DFT results

Within r²SCAN, an I interstitial in Ir in Fm-3m (most stable position, I coordination: 6 Ir) is found to have a d_min(I-Ir) of 2.36 angstrom and a d(I–nearest ideal Ir site) of 1.93 angstrom.